DFT results

Compound	System	Functional	Remark	Result
(0001)-oriented wurtzite Al0.75Sc0.25N between short-circuited nitrogen-terminated ZrN(111) electrodes	8 cation planes thick, ordered alloy with zigzag chains of the rarer cation, rock-salt ZrN strained to fit the film, single domain, at the interface that the polarization points away from	r2SCAN+rVV10	not checked against measurements; an electrode reconstructed; an interface reacted; the film reconstructed here	distance between the film's outermost cation plane and the first electrode plane 3.21 Å; intralayer buckling of the electrode's 1st layer 0.12 Å; net charge of the nearer electrode half by Bader partitioning, normalised to interface area 3.15 e/nm²; Bader atomic charge averaged over the film's outermost N atoms -2.13 e; furthest extent of the film's nitrogen beyond its last cation layer towards the electrode 0.45 Å
a shorted capacitor of wurtzite Al0.67Sc0.33N (0001) between W(110) electrodes	6 cation planes thick, ordered alloy with zigzag chains of the rarer cation, bcc W strained to fit the film, abrupt single-domain model, at the interface that the polarization points toward	r2SCAN+rVV10	not checked against measurements	distance between the film's outermost cation plane and the first electrode plane 2.61 Å; intralayer buckling of the electrode's 1st layer 0.37 Å; net charge of the nearer electrode half by Bader partitioning, normalised to interface area -3.78 e/nm²; Bader atomic charge averaged over the film's outermost N atoms -2.21 e; furthest extent of the film's nitrogen beyond its last cation layer towards the electrode -0.32 Å
tetragonal PbZr0.5Ti0.5O3(001) film (space group P4mm) between two short-circuited VO2-terminated SrVO3(001) electrodes	17 cation planes thick, ending in PbO, ordered alloy, cubic perovskite SrVO3 strained to fit the film, abrupt single-domain model, at the interface that the polarization points toward	r2SCAN+rVV10	not checked against measurements	distance between the film's outermost cation plane and the first electrode plane 1.61 Å; intralayer buckling of the electrode's 1st layer 0.11 Å; net charge of the nearer electrode half by Bader partitioning, normalised to interface area -2.48 e/nm²; Bader atomic charge averaged over the film's outermost O atoms -1.26 e; furthest extent of the film's oxygen beyond its last cation layer towards the electrode -0.34 Å
a shorted capacitor of wurtzite GaN (0001) between B-ended ZrB2(0001) electrodes	8 cation planes thick, AlB2-type ZrB2 strained to fit the film, abrupt single-domain model, at the interface that the polarization points away from	r2SCAN+rVV10	not checked against measurements	distance between the film's outermost cation plane and the first electrode plane 2.46 Å; intralayer buckling of the electrode's 1st layer 0.44 Å; net charge of the nearer electrode half by Bader partitioning, normalised to interface area 6.02 e/nm²; Bader atomic charge averaged over the film's outermost N atoms -1.73 e; furthest extent of the film's nitrogen beyond its last cation layer towards the electrode 0.65 Å
a shorted capacitor of wurtzite Ga0.67Sc0.33N (0001) between Ti-ended TiN(111) electrodes	8 cation planes thick, ordered alloy with zigzag chains of the rarer cation, rock-salt TiN strained to fit the film, single domain, at the interface that the polarization points toward	r2SCAN+rVV10	not checked against measurements; an interface reacted; the film reconstructed here	distance between the film's outermost cation plane and the first electrode plane 2.55 Å; intralayer buckling of the electrode's 1st layer 0.02 Å; net charge of the nearer electrode half by Bader partitioning, normalised to interface area 11.63 e/nm²; Bader atomic charge averaged over the film's outermost N atoms -1.66 e; furthest extent of the film's nitrogen beyond its last cation layer towards the electrode 1.39 Å
a shorted capacitor of polar (Pca21) HfO2 (001) between Pt(111) electrodes	8 cation planes thick, fcc Pt strained to fit the film, abrupt single-domain model, polarization counted from cubic fluorite, at the interface that the polarization points away from	r2SCAN+rVV10	not checked against measurements; the electrode is strained by up to 6.2%; an electrode reconstructed	distance between the film's outermost cation plane and the first electrode plane 3.14 Å; intralayer buckling of the electrode's 1st layer 0.08 Å; net charge of the nearer electrode half by Bader partitioning, normalised to interface area 1.03 e/nm²; Bader atomic charge averaged over the film's outermost O atoms -1.11 e; furthest extent of the film's oxygen beyond its last cation layer towards the electrode 1.18 Å
a shorted capacitor of polar (Pca21) HfO2 (111) between Cu(111) electrodes	6 cation planes thick, fcc Cu strained to fit the film, abrupt single-domain model, polarization counted from cubic fluorite, at the interface that the polarization points toward	r2SCAN+rVV10	not checked against measurements; the electrode is strained by up to 6.2%; an electrode reconstructed	distance between the film's outermost cation plane and the first electrode plane 2.91 Å; intralayer buckling of the electrode's 1st layer 1.22 Å; net charge of the nearer electrode half by Bader partitioning, normalised to interface area -0.64 e/nm²; Bader atomic charge averaged over the film's outermost O atoms -1.31 e; furthest extent of the film's oxygen beyond its last cation layer towards the electrode 0.82 Å
Mo/o-Hf0.5Zr0.5O2/Mo stack in short circuit ((001)-oriented Pca2_1 film, (110)-oriented metal)	8 cation planes thick, ordered alloy, at +2% biaxial strain, bcc Mo strained to fit the film, abrupt single-domain model, polarization counted from cubic fluorite, at the interface that the polarization points away from	r2SCAN+rVV10	not checked against measurements	distance between the film's outermost cation plane and the first electrode plane 2.75 Å; intralayer buckling of the electrode's 1st layer 0.28 Å; net charge of the nearer electrode half by Bader partitioning, normalised to interface area 2.97 e/nm²; Bader atomic charge averaged over the film's outermost O atoms -1.24 e; furthest extent of the film's oxygen beyond its last cation layer towards the electrode 1.47 Å